DFT results

Calculations on α-BaZr(PO4)2 (space group C2/m) with r²SCAN yield a C11 of 71.0 GPa, a C12 of 46.5 GPa, a C13 of 29.8 GPa, a C22 of 182 GPa, a C23 of 55.6 GPa and a C33 of 113 GPa.
Calculations on CuCa3ON2 (space group P4/mmm, No. 123) with r²SCAN yield a calculated band gap of 0.00 eV.
With r²SCAN, we obtain for Ga3Sc9O2 (space group P-3m1, No. 164) a calculated band gap of 0.00 eV.
Calculations on CaCuScS3 (space group P21/m) with r²SCAN yield an energy above the hull (EAH) of 5 meV per atom, an atomization energy per atom of 4.96 eV per atom and a density ρ of 3.47 g/cc.